| Crystal | Case | Theory | Remark | Energy of the transition state relative to the gas-phase reactant [eV] |
|---|---|---|---|---|
| reaction (CH3)2NNH2* → N(CH3)2* + NH2* on Ru(0001) precovered with 3.1 Me-amd per nm² | 1.59 nm² cell, Me-amd: N,N'-dimethylacetamidinate | RPBE//rev-vdW-DF2 | the barrier may be too high, as the path starts above the reactants' lowest state | 3.04 |
| dissociation of adsorbed CH3CH2I into adsorbed C2H5 and I on Mo(110) with 1.7 preadsorbed ethylbenzene molecules per nm² | 1.75 nm² cell, PhEt: ethylbenzene | rev-vdW-DF2 | this method missed its lab check on clean surfaces' barriers; a structure isn't fully relaxed; the search may have missed a lower arrangement of the layer; any barrier to entering the layer is left out | -0.98 |